Calculated properties

## OH-terminated amorphous Al2O3 (7.2 OH nm⁻²), reaction O-H* + MoO2Cl2 → O-MoO2Cl* + HCl at a full inhibitor layer of (dimethylamino)trimethylsilane (bound by SiMe3(NMe2) + H* → SiC3H9* + C2H7N; 2.7 per nm²), less one molecule per cell,, 1.11 nm² periodic slab, gas held at 10 Pa
transition-state theory on rev-vdW-DF2//r2SCAN+rVV10 results
remark: not checked against measurements; one patch of a glass that a learned potential made; the slab has a lower form; with estimated vibrations
Arrhenius activation energy of the reaction from the adsorbed state (400 °C): 0.69 eV
log10 of the rate constant of the reaction from the adsorbed state in s⁻¹ (400 °C): 8.1
log10 of the reverse rate constant in s⁻¹ (400 °C): 10.0
log10 of the reaction probability per collision (400 °C): -0.3

## amorphous Si3N4 with surface densities of 4.3 NH2 and 4.3 NH per nm², reaction N-H* + Ru(EtCp)2 → N-Ru(EtCp)* + EtCpH (Ru(EtCp)2 = bis(ethylcyclopentadienyl)ruthenium) at a full inhibitor layer of methanesulfonic acid (bound by MeSO3H + NH2* → CH3SO3* + NH3; 3.4 per nm²), less one molecule per cell,, 1.16 nm² periodic slab, gas held at 10 Pa
transition-state theory on HSE06-D3(BJ)//r2SCAN+rVV10 results
remark: not checked against measurements; a spectator ligand has slipped on or left its metal; an unconfirmed saddle; its edge-sharing tetrahedra may be unusually reactive; one patch of a glass that a learned potential made; the slab has a lower form; with estimated vibrations
Arrhenius activation energy of the reaction from the adsorbed state (250 °C): 3.52 eV
log10 of the rate constant of the reaction from the adsorbed state in s⁻¹ (250 °C): -21.0
log10 of the reverse rate constant in s⁻¹ (250 °C): 0.4
log10 of the reaction probability per collision (250 °C): -30.8

## bare Ru(0001) surface, reaction [C4H9S]* + HfI4 → I* + [C4H9S]HfI3 at a full inhibitor layer of butanethiol (bound by BuSH → C4H9S* + ½ H2; 5.7 per nm²), 1.57 nm² periodic slab, gas held at 10 Pa
transition-state theory on optB88-vdW//r2SCAN+rVV10 results
remark: not checked against measurements; a higher saddle may lie on the way; an inhibitor lifts off the surface, over an unknown barrier; from a constrained structure, not a true saddle; includes a rearrangement of the surface; the top may be a constrained point on the way into the layer; with estimated vibrations
Arrhenius activation energy of the reaction from the adsorbed state (250 °C): 2.72 eV
log10 of the rate constant of the reaction from the adsorbed state in s⁻¹ (250 °C): -13.8
log10 of the reverse rate constant in s⁻¹ (250 °C): -13.1
log10 of the reaction probability per collision (250 °C): -26.8

## bare Cu(111) surface, reaction [C6H5S]* + Hf(NMe2)4 → NMe2* + [C6H5S]Hf(NMe2)3 (Hf(NMe2)4 = tetrakis(dimethylamido)hafnium) at a full inhibitor layer of benzenethiol (bound by PhSH → C6H5S* + ½ H2; 5.4 per nm²), 1.48 nm² periodic slab, gas held at 10 Pa
transition-state theory on optB88-vdW//r2SCAN+rVV10 results
remark: not checked against measurements; a lower path may exist; an inhibitor lifts off the surface, over an unknown barrier; from a constrained structure, not a true saddle; with estimated vibrations
Arrhenius activation energy of the reaction from the adsorbed state (250 °C): 10.92 eV
log10 of the rate constant of the reaction from the adsorbed state in s⁻¹ (250 °C): -95.3
log10 of the reaction probability per collision (250 °C): -106.9

## hydroxylated monoclinic ZrO2(-111) with 4.5 bridging OH nm⁻², reaction Ru(tmm)(CO)3 → Ru(tmm)(CO)2* + CO (Ru(tmm)(CO)3 = tricarbonyl(trimethylenemethane)ruthenium) at a full inhibitor layer of aniline (bound by aniline + OH* → C6H6N* + H2O; 2.3 per nm²), less one molecule per cell,, 1.33 nm² periodic slab, gas held at 10 Pa
transition-state theory on rev-vdW-DF2//r2SCAN+rVV10 results
remark: not checked against measurements; an unconfirmed saddle; with estimated vibrations
Arrhenius activation energy of the reaction from the adsorbed state (250 °C): 1.90 eV
log10 of the rate constant of the reaction from the adsorbed state in s⁻¹ (250 °C): -5.3
log10 of the reverse rate constant in s⁻¹ (250 °C): 8.5
log10 of the reaction probability per collision (250 °C): -14.9

## bare W(110), reaction Ru(tmm)(CO)3 → C7H5O3Ru* + H* (by C-H scission; Ru(tmm)(CO)3 = tricarbonyl(trimethylenemethane)ruthenium) at a full inhibitor layer of aniline (bound by aniline → C6H6N* + ½ H2; 2.0 per nm²), 1.48 nm² cell, gas at 10 Pa
transition-state theory on r2SCAN+rVV10 results
remark: not checked against measurements; with estimated vibrations
Arrhenius activation energy of the reaction from the adsorbed state (250 °C): 3.62 eV
log10 of the prefactor of the reaction from the adsorbed state in s⁻¹ (250 °C): 13.1
log10 of the rate constant of the reaction from the adsorbed state in s⁻¹ (250 °C): -21.8
log10 of the reaction probability per collision (250 °C): 0.0

## OH-terminated amorphous SiO2 (4.1 OH nm⁻²), reaction O-[C3H9Si]* + MoCp2H2 → O-MoH(C5H5)2* + [C3H9Si]H (MoCp2H2 = bis(cyclopentadienyl)dihydridomolybdenum) at a full inhibitor layer of (dimethylamino)trimethylsilane (bound by SiMe3(NMe2) + H* → SiC3H9* + C2H7N; 2.8 per nm²), 1.45 nm² periodic slab, gas held at 10 Pa
transition-state theory on HSE06-D3(BJ)//r2SCAN+rVV10 results
remark: not checked against measurements; a spectator ligand has slipped on or left its metal; one patch of a glass that a learned potential made; the slab has a lower form; with estimated vibrations
Arrhenius activation energy of the reaction from the adsorbed state (250 °C): 3.75 eV
log10 of the rate constant of the reaction from the adsorbed state in s⁻¹ (250 °C): -23.4
log10 of the reverse rate constant in s⁻¹ (250 °C): -4.3
log10 of the reaction probability per collision (250 °C): -35.3

## OH-terminated amorphous HfO2 (6.7 OH nm⁻²), reaction O-H* + HfCl4 → O-HfCl3* + HCl at a full inhibitor layer of pyrrole (bound by pyrrole + OH* → C4H4N* + H2O; 3.3 per nm²), less one molecule per cell,, 1.19 nm² periodic slab, gas held at 10 Pa
transition-state theory on HSE06-D3(BJ)//r2SCAN+rVV10 results
remark: not checked against measurements; one patch of a glass that a learned potential made; with estimated vibrations
Arrhenius activation energy of the reaction from the adsorbed state (250 °C): 1.48 eV
log10 of the rate constant of the reaction from the adsorbed state in s⁻¹ (250 °C): -1.1
log10 of the reverse rate constant in s⁻¹ (250 °C): 10.3
log10 of the rate constant of desorption of the gaseous product in s⁻¹ (250 °C): 13.0
log10 of the reaction probability per collision (250 °C): 0.0

## clean (100)-oriented TiN surface, reaction C5H4N* + H2O → pyridine + OH* at a full inhibitor layer of pyridine (bound by pyridine → C5H4N* + ½ H2; 4.5 per nm²), 1.78 nm² periodic slab, gas held at 10 Pa
transition-state theory on optB88-vdW//r2SCAN+rVV10 results
remark: r2SCAN+rVV10 missed its lab check on layers' densities and losses
Arrhenius activation energy of the reaction from the adsorbed state (250 °C): 0.16 eV
log10 of the rate constant of the reaction from the adsorbed state in s⁻¹ (250 °C): 11.3
log10 of the reverse rate constant in s⁻¹ (250 °C): 3.2
Arrhenius activation energy of desorption of the gaseous product (250 °C): 1.14 eV
log10 of the rate constant of desorption of the gaseous product in s⁻¹ (250 °C): 6.8
log10 of the reaction probability per collision (250 °C): 0.0